{"compound": "SnB2TiS6", "space_group": "R-3", "system": "-0.5% biaxial strain in the (0001) plane", "method": "DFT-LDA", "energy relative to the unstrained cell [meV/atom]": 0.394, "mean in-plane stress, positive in tension [GPa]": -0.581}